Calculated properties

thermal ALD of Ir on Ir(100) from Ir(acetylacetonate)(CO)2, followed by Si2H6 (doses: 10 Pa for 2 s then 100 Pa for 10 s, with 5 s purges, acac: acetylacetonate) was studied in a mean-field microkinetic model on rev-vdW-DF2 (worse than guessing on published processes) (remark: this model missed its lab check; the model has no sink for the precursor's carbon, so any that stays limits growth; no growth of Ir, with solid SiO2 favoured; that may be false, as this functional puts deposition too far uphill), where its net areal density of Ir atoms added per cycle at 100 °C equals 0.00 atoms/nm².